Calculated properties

Compound & Space group & Theory & Formation energy per atom [eV/atom] \\
\hline
CaMg5Sb4 & P-3m1 & PET-OMAD-S (machine-learned potential) & -0.56 \\